First-principles data

Mg2Rh3Ge2 (magnesium rhodium germanide) (R-3m, #166), neutral Mg-on-Ge antisite defect (Mg(Ge)), supercell of 28 atoms / hybrid DFT (HSE06) / electronic density of states near the Fermi level (within about 0.4 eV) 0.344 states/eV per atom
HfGa2-type TiAl2, Zn atom occupying a Ti lattice site (Zn(Ti)), 1/8 substitution / DFT (LDA) / electronic density of states near the Fermi level (within about 0.4 eV) 0.464 states/eV per atom
Ti5Sn3 (P63/mcm), Pb substituting for Ti (8-fold site), 1 in 20 / hybrid DFT (HSE06) / electronic density of states near the Fermi level (within about 0.4 eV) 0.546 states/eV per atom
intermetallic LaAg2Sn2 (I4/mmm, #139) / DFT (PBEsol) / electronic density of states near the Fermi level (within about 0.4 eV) 0.292 states/eV per atom
BaPd4BiP2 (barium palladium bismuth phosphide) (P4/mmm, #123), neutral P vacancy (V(P)), supercell of 32 atoms / hybrid DFT (HSE06) / electronic density of states near the Fermi level (within about 0.4 eV) 0.473 states/eV per atom
intermetallic Mn2FeGa (Fm-3m, #225) / mBEEF / electronic density of states near the Fermi level (within about 0.4 eV) 0.660 states/eV per atom / spin polarization near the Fermi level 24.82 % / maximum site-projected spin moment 3.193 μB
Hf2Ti3CN4 (I4mm, #107), Zr atom occupying a Hf lattice site (Zr(Hf)) (next to 1 C and 5 N), doped with 25% zirconium / rSCAN / electronic density of states near the Fermi level (within about 0.4 eV) 0.359 states/eV per atom
Mg4NiZn (Fmmm), Sn substituting for Zn, 1 in 4 / hybrid DFT (HSE06) / electronic density of states near the Fermi level (within about 0.4 eV) 0.309 states/eV per atom
GeSi4C2 (Cm, #8) / DFT (LDA) / electronic density of states near the Fermi level (within about 0.4 eV) 0.180 states/eV per atom
Ca3Ir2Ge4 (C2/m) / DFT (PBEsol) / electronic density of states near the Fermi level (within about 0.4 eV) 0.417 states/eV per atom
Ca2ZnGa4Al3 (P-4m2), Sn substituting for Zn, 1 in 4 / HSE12 / electronic density of states near the Fermi level (within about 0.4 eV) 0.160 states/eV per atom
Sc3FeSi3 (C2/m), Ta substituting for Sc (10-fold site), 1 in 18 / OFR2 / electronic density of states near the Fermi level (within about 0.4 eV) 0.616 states/eV per atom
InGa4P2Sb3 (Cm, #8), Si atom occupying a Ga lattice site (Si(Ga)) (next to 1 P and 3 Sb), 1/12 substitution / optPBE-vdW / electronic density of states near the Fermi level (within about 0.4 eV) 0.187 states/eV per atom
intermetallic YCu3Ga2 (P6_3/mmc, #194), Ge atom occupying a Ga lattice site (Ge(Ga)), 1/12 substitution / DFT (PBEsol) / electronic density of states near the Fermi level (within about 0.4 eV) 0.426 states/eV per atom
L12 Au3Cu, Cr atom occupying an Au lattice site (Cr(Au)), 1/24 substitution / DFT (r2SCAN) / electronic density of states near the Fermi level (within about 0.4 eV) 0.286 states/eV per atom / spin polarization near the Fermi level -0.65 % / total spin magnetic moment of the cell 4.097 μB / maximum site-projected spin moment 3.820 μB
Sr6AlGaO2 (strontium aluminum gallium oxide) (Fm-3m, #225) / r²SCAN+D4 / electronic density of states near the Fermi level (within about 0.4 eV) 0.663 states/eV per atom
ScTi2Ir9 (P4/mmm) / SOGGA11 / electronic density of states near the Fermi level (within about 0.4 eV) 0.838 states/eV per atom
HfNi2As2 (hafnium nickel arsenide) (P-3m1, #164) / AM05 / electronic density of states near the Fermi level (within about 0.4 eV) 0.623 states/eV per atom
Rh6In3B2Sn2 (P-62m), neutral In-on-Sn antisite, 26-atom cell / MS-B86bl / electronic density of states near the Fermi level (within about 0.4 eV) 0.384 states/eV per atom
hexagonal WC, Au atom occupying a W lattice site (Au(W)), 1/18 substitution / vdW-DF-cx / electronic density of states near the Fermi level (within about 0.4 eV) 0.224 states/eV per atom
211 MAX phase Ti2AlC, Nb atom occupying a Ti lattice site (Nb(Ti)), 1/16 substitution / optB86b-vdW / electronic density of states near the Fermi level (within about 0.4 eV) 0.406 states/eV per atom
intermetallic Mg4La2PtAg (Amm2, #38) / MS2 / electronic density of states near the Fermi level (within about 0.4 eV) 0.607 states/eV per atom
CuO (copper oxide) (I4/m, #87) / DFT (r2SCAN) / electronic density of states near the Fermi level (within about 0.4 eV) 0.540 states/eV per atom
intermetallic ZrRuAu2 (P4/mmm, #123), neutral Au-on-Zr antisite defect (Au(Zr)), supercell of 32 atoms / DFT (r2SCAN) (remark: doubtful) / electronic density of states near the Fermi level (within about 0.4 eV) 0.403 states/eV per atom